With r2SCAN+rVV10, we obtain for a substitutional La atom occupying the Hf site at the (011) wall between head-to-tail 90° domains in polar orthorhombic Hf0.5Zr0.5O2 (Pca21) (a twin that exchanges b and c, by the operation (a,c,b), cations ordered in planes that alternate along a, charge -1, defect at (0, 0, 0) of the non-polar parent's cell, one defect per 75 Å² of wall) a d_min(La) at the lowest-energy domain-wall site of 2.23 Å, a net Bader charge of La at its preferred position at the wall of 2.14 e, a d_min(La) in the preferred domain of 2.21 Å and a q_Bader(La) in the preferred domain of 2.14 e.
Calculations on La in place of Hf paired with a vacancy of O at the 180° domain wall on (010) in polar orthorhombic (Pca21) HfO2 (with the tetragonal pattern kept and the polar layers in register, charge +1, defect at (0, 0, 0) and (-0.25, -0.25, 0.25) of the non-polar parent's cell, 3-fold O site, one defect per 53 Å² of wall) with r2SCAN+rVV10 yield a d_min(La) at the lowest-energy domain-wall site of 2.27 Å, a net Bader charge of La at its preferred position at the wall of 2.13 e, a d_min(La) in the preferred domain of 2.26 Å and a q_Bader(La) in the preferred domain of 2.11 e.
With r2SCAN+rVV10, we obtain for La_Zr–V_O complex at the 180° (010) domain wall in orthorhombic Pca2_1 ZrO2 (sign change of the tetragonal order parameter at a locally Pbca wall, polar sheets in register, charge +1 defect at (x, y, z) = (0, 0, 0) and (0.25, -0.25, 0.25) of the nonpolar parent cell, 3-fold O site, one such defect every 54 Å² of wall) a d_min(La) at the lowest-energy domain-wall site of 2.21 Å, a net Bader charge of La at its preferred position at the wall of 2.12 e, a d_min(La) in the preferred domain of 2.21 Å and a q_Bader(La) in the preferred domain of 2.12 e.